DFT results

Q: What does r2SCAN meta-GGA give for a pair made of carbon at an interstitial site and fluorine at an interstitial site ($\mathrm{C_{i}}$–$\mathrm{F_{i}}$) in Si (charge -1, Cs symmetry, local vibrational mode: the 3rd highest of 3 found about its light atoms, mainly a stretch of Si-F) (remark: further local modes may be missing)?
A: The fractional contribution of the defect's fluorine atom to the kinetic energy of the mode is 0.61, the kinetic energy fraction of the mode localized on a Si neighbor at 1.66 Å from the defect F is 0.36 and the displacement angle θ relative to ⟨110⟩ (defect F) is 12 degrees.

Q: What does r2SCAN meta-GGA give for a pair made of magnesium substituting for silicon and phosphorus substituting for silicon (MgSi–PSi) in α-quartz SiO$_{2}$ (space group P3$_{2}$21) (charge -1, C1 symmetry, local vibrational mode: the highest of 2, mainly a stretch of O-P) (remark: may lie within the host's longitudinal optical band)?
A: The fraction of the mode's kinetic energy on one O atom 1.47 Å from the defect P atom is 0.53, the fractional contribution of the defect's phosphorus atom to the kinetic energy of the mode is 0.36 and the vibration angle of the defect's P atom with respect to the c-axis is 71 degrees.

Task: estimate the r2SCAN meta-GGA result for C on O's site next to Si on Hf's site in monoclinic HfO2 (space group P21/c) (charge +3, at a 3-fold site of O, C1 symmetry, local vibrational mode: the highest of 2, mainly a stretch of O-C).
Answer: fractional contribution of the defect's carbon atom to the kinetic energy of the mode 0.63, fraction of the mode's kinetic energy on one O atom 1.33 Å from the defect C atom 0.32 and fractional contribution of the defect's silicon atom to the kinetic energy of the mode 0.02

Task: estimate the r2SCAN meta-GGA result for a pair made of hydrogen at an interstitial site and interstitial nitrogen ($\mathrm{H_{i}}$–$\mathrm{N_{i}}$) in GaN (charge +1, C1 symmetry, local vibrational mode: the 7th highest of 7, in a phonon gap).
Answer: normalised kinetic energy distribution (KED) weight of the Ga atom contributing less to the mode out of 2 nearby 0.02 and vibration angle of the defect's N atom with respect to the c-axis 77 degrees

Task: estimate the r2SCAN meta-GGA result for Si on C's site next to vanadium (V, which isn't a vacancy) on Si's site in 4H-SiC (space group P63mc) (4H polytype, charge +2, Cs symmetry, local vibrational mode: the 3rd highest of 5, mostly of atoms other than the defect's Si, in a phonon gap).
Answer: squared amplitude of the normalised mass-weighted eigenvector on a C atom 1.92 Å from the defect Si, larger of 2 such values 0.21, fraction of the mode's kinetic energy on a nearby C atom (larger contribution of 2 such atoms) 0.19, lower of the kinetic energy distribution (KED) fractions for the 2 carbon atoms 1.92 Å from the defect's silicon 0.15 and normalised kinetic energy distribution (KED) weight of the C atom contributing less to the mode out of 2 nearby 0.11

Task: estimate the r2SCAN meta-GGA result for a pair made of phosphorus substituting for silicon and oxygen at an interstitial site ($\mathrm{P_{Si}}$–$\mathrm{O_{i}}$) in beta-Si$_{3}$N$_{4}$ (charge -1, Cs symmetry, local vibrational mode: the 2nd highest of 2 found about its light atoms, mostly of atoms other than the defect's P and O, in a phonon gap).
Answer: proportion of the vibrational mode's kinetic energy carried by an N neighbour 1.69 Å away from the P of the defect (greater share of 2 such neighbours) 0.30, KE(N)/KE(mode) for N at 1.69 Å from defect P (lower ratio of 2 such atoms) 0.25, fraction of the mode's kinetic energy on one N atom 1.67 Å from the defect P atom 0.10 and fractional contribution of the defect's phosphorus atom to the kinetic energy of the mode 0.06